{"formula": "Ge1 N2 Sr1", "sg": "#122", "xc": "DFT (r2SCAN)", "shear modulus [GPa]": 62.0, "Young's modulus [GPa]": 159, "Poisson ratio": 0.28, "density [g/cm³]": 5.45, "hydrostatic bulk modulus [GPa]": 112, "universal anisotropy index": 1.2}
{"formula": "Ba2 O6 Rh1 Sr1", "sg": "#12", "xc": "DFT (r2SCAN)", "shear modulus [GPa]": 26.2, "Young's modulus [GPa]": 72.8, "Poisson ratio": 0.39, "density [g/cm³]": 5.99, "hydrostatic bulk modulus [GPa]": 109, "universal anisotropy index": 4.6}
{"formula": "TiCoPdAl", "sg": "F-43m", "xc": "DFT (r2SCAN)", "shear modulus [GPa]": 81.0, "Young's modulus [GPa]": 209, "Poisson ratio": 0.29, "density [g/cm³]": 7.18, "hydrostatic bulk modulus [GPa]": 168, "universal anisotropy index": 0.81}
{"formula": "Ba2 Mg1 O6 Ta1", "sg": "#225", "xc": "DFT (r2SCAN)", "shear modulus [GPa]": 67.6, "Young's modulus [GPa]": 172, "Poisson ratio": 0.27, "density [g/cm³]": 6.94, "hydrostatic bulk modulus [GPa]": 127, "universal anisotropy index": 0.06}
{"formula": "K1 Sb1 Zn1", "sg": "#187", "xc": "r²SCAN+rVV10", "shear modulus [GPa]": 20.6, "Young's modulus [GPa]": 50.4, "Poisson ratio": 0.22, "density [g/cm³]": 4.07, "hydrostatic bulk modulus [GPa]": 26.2, "universal anisotropy index": 2.0}
{"formula": "Ba2 La1 Se5 Sn1", "sg": "#36", "xc": "r²SCAN+rVV10", "shear modulus [GPa]": 18.9, "Young's modulus [GPa]": 48.1, "Poisson ratio": 0.28, "density [g/cm³]": 5.46, "hydrostatic bulk modulus [GPa]": 34.0, "universal anisotropy index": 0.68}
{"formula": "Ag3 Ba2 Bi4 Sr1", "sg": "#115", "xc": "r²SCAN+rVV10", "shear modulus [GPa]": 17.3, "Young's modulus [GPa]": 45.9, "Poisson ratio": 0.33, "density [g/cm³]": 7.98, "hydrostatic bulk modulus [GPa]": 44.3, "universal anisotropy index": 0.04}
{"formula": "Ga5 La6 Zn1", "sg": "#71", "xc": "DFT (r2SCAN)", "shear modulus [GPa]": 29.5, "Young's modulus [GPa]": 74.9, "Poisson ratio": 0.27, "density [g/cm³]": 6.43, "hydrostatic bulk modulus [GPa]": 54.7, "universal anisotropy index": 0.84}
{"formula": "TiVGeC", "sg": "P63mc", "xc": "DFT (r2SCAN)", "shear modulus [GPa]": 112, "Young's modulus [GPa]": 278, "Poisson ratio": 0.24, "density [g/cm³]": 6.10, "hydrostatic bulk modulus [GPa]": 177, "universal anisotropy index": 0.27}
{"formula": "As3 P3 Sc10", "sg": "#189", "xc": "DFT (r2SCAN)", "shear modulus [GPa]": 67.1, "Young's modulus [GPa]": 164, "Poisson ratio": 0.23, "density [g/cm³]": 4.26, "hydrostatic bulk modulus [GPa]": 98.6, "universal anisotropy index": 0.05}
{"formula": "6H-perovskite Ba₃BiIr₂O₉", "xc": "DFT (r2SCAN)", "shear modulus [GPa]": 45.1, "Young's modulus [GPa]": 120, "Poisson ratio": 0.34, "density [g/cm³]": 8.45, "hydrostatic bulk modulus [GPa]": 122, "universal anisotropy index": 0.19}
{"formula": "Al1 Co2 Fe2 Ga1 Ti2", "sg": "#115", "xc": "DFT (r2SCAN)", "shear modulus [GPa]": 144, "Young's modulus [GPa]": 351, "Poisson ratio": 0.22, "density [g/cm³]": 7.34, "hydrostatic bulk modulus [GPa]": 210, "universal anisotropy index": 0.01}
{"formula": "Mn1 Te2", "sg": "#164", "measured": "Mn1 Te2 (Pa-3): density = 6.15 g/cm³ (from lattice constant); Mn1 Te2 (pyrite, Pa-3): bulk modulus = 32.4 GPa", "xc": "r²SCAN+rVV10", "shear modulus [GPa]": 14.4, "Young's modulus [GPa]": 38.1, "Poisson ratio": 0.32, "density [g/cm³]": 6.52, "hydrostatic bulk modulus [GPa]": 34.1, "universal anisotropy index": 2.2}
{"formula": "Mg3 Pt1 Zn1", "sg": "#59", "xc": "DFT (r2SCAN)", "shear modulus [GPa]": 26.8, "Young's modulus [GPa]": 71.0, "Poisson ratio": 0.33, "density [g/cm³]": 6.01, "hydrostatic bulk modulus [GPa]": 67.4, "universal anisotropy index": 0.72}
{"formula": "Co4 Ge2 Hf3 Si2", "sg": "#71", "xc": "DFT (r2SCAN)", "shear modulus [GPa]": 115, "Young's modulus [GPa]": 284, "Poisson ratio": 0.24, "density [g/cm³]": 10.4, "hydrostatic bulk modulus [GPa]": 180, "universal anisotropy index": 0.15}
{"formula": "F1 In1 O3 Sr2", "sg": "#129", "xc": "DFT (r2SCAN)", "shear modulus [GPa]": 35.7, "Young's modulus [GPa]": 95.9, "Poisson ratio": 0.34, "density [g/cm³]": 5.38, "hydrostatic bulk modulus [GPa]": 101, "universal anisotropy index": 0.36}
{"formula": "Au1 Zr1", "sg": "#129", "xc": "DFT (r2SCAN)", "shear modulus [GPa]": 60.4, "Young's modulus [GPa]": 158, "Poisson ratio": 0.31, "density [g/cm³]": 12, "hydrostatic bulk modulus [GPa]": 137, "universal anisotropy index": 0.43}
{"formula": "As1 Ga1 Ge1 Se1", "sg": "#156", "xc": "r²SCAN+rVV10", "shear modulus [GPa]": 21.4, "Young's modulus [GPa]": 52.8, "Poisson ratio": 0.23, "density [g/cm³]": 5.03, "hydrostatic bulk modulus [GPa]": 24.2, "universal anisotropy index": 4.5}
{"formula": "TiTa2Pd", "sg": "P4mm", "xc": "DFT (r2SCAN)", "shear modulus [GPa]": 55.7, "Young's modulus [GPa]": 152, "Poisson ratio": 0.36, "density [g/cm³]": 12.7, "hydrostatic bulk modulus [GPa]": 183, "universal anisotropy index": 0.97}
{"formula": "Au1 Bi3 S5", "sg": "#12", "xc": "r²SCAN+rVV10", "shear modulus [GPa]": 15.2, "Young's modulus [GPa]": 41.3, "Poisson ratio": 0.36, "density [g/cm³]": 7.24, "hydrostatic bulk modulus [GPa]": 45.9, "universal anisotropy index": 2.6}
{"formula": "Co5 Mn24", "sg": "#1", "xc": "DFT (r2SCAN)", "shear modulus [GPa]": 56.4, "Young's modulus [GPa]": 138, "Poisson ratio": 0.22, "density [g/cm³]": 6.91, "hydrostatic bulk modulus [GPa]": 83.3, "universal anisotropy index": 0.50}
{"formula": "Au1 Ba2 In4 Pd1", "sg": "#38", "xc": "DFT (r2SCAN)", "shear modulus [GPa]": 19.7, "Young's modulus [GPa]": 51.5, "Poisson ratio": 0.31, "density [g/cm³]": 7.65, "hydrostatic bulk modulus [GPa]": 43.2, "universal anisotropy index": 0.82}
{"formula": "LaPdGa3", "sg": "Cmcm", "xc": "DFT (r2SCAN)", "shear modulus [GPa]": 45.0, "Young's modulus [GPa]": 116, "Poisson ratio": 0.29, "density [g/cm³]": 7.65, "hydrostatic bulk modulus [GPa]": 93.4, "universal anisotropy index": 0.22}
{"formula": "Co1 Ir1 O6 Zn1", "sg": "#163", "xc": "r²SCAN+U", "shear modulus [GPa]": 67.9, "Young's modulus [GPa]": 178, "Poisson ratio": 0.31, "density [g/cm³]": 7.50, "hydrostatic bulk modulus [GPa]": 149, "universal anisotropy index": 0.69}